Computed values

DFT-PBEsol gives the ZnMgSr₂ (112̄0) surface (R3m, No. 160) (film 4.7 angstroms in thickness) a calculated band gap of 0.00 eV.

WC gives the (110) surface of SrCaAg (I4mm) (10.7 Å film) a calculated band gap of 0.00 eV.

r2SCAN+rVV10 gives the SnNiNb (110) surface (F4̄3m, No. 216) (film 6.3 angstroms in thickness) a calculated band gap of 0.00 eV.

DFT-HSE06 gives the (110) surface of Ag4Zn (C2/m) (10.2 Å film) a calculated band gap of 0.00 eV.

DFT-HSE06 gives the Cd₅S₃Te₂ (100) surface (Imm2, No. 44) (film 4.3 angstroms in thickness) a calculated band gap of 2.97 eV. When CdS0.6Te0.4 (alloy) is measured, the optical gap is 1.54 eV (film, direct allowed transition, Tauc plot).

r2SCAN+rVV10 gives SnPb₅S₆ (C2/m, No. 12) a calculated band gap of 0.30 eV.

DFT-HSE06 predicts that the (10-10) surface of PtB (P-3m1) (13.3 Å film) has a calculated band gap of 0.00 eV.

DFT-r2SCAN gives the AlAu₅Pd₆ (001) surface (Immm, No. 71) (film 12.4 angstroms in thickness) a calculated band gap of 0.00 eV.